DFT results

Crystal & Symmetry & Theory & Remark & Energy relative to fcc [meV atom⁻¹] \\
\hline
Pt & Im-3m & LDA (VWN) & doubtful: it includes the strain energy of another functional's geometry & 126.6 \\
Au & R-3m & GAM & doubtful & 1.52 \\
body-centered cubic rhodium metal & - & MEAM (force field) & - & 272.8 \\
metallic lead (Pb) & Im-3m, no. 229 & PET-OMAD-S (machine-learned potential) & - & 37.41 \\